At the SCAN level, Zn<sub>3</sub>Mg<sub>5</sub>S<sub>6</sub>SeTe in Cm, no. 8 shows an energy of mixing from Zn8S6SeTe and Mg8S6SeTe in the Cm structure of 10.93 meV/atom.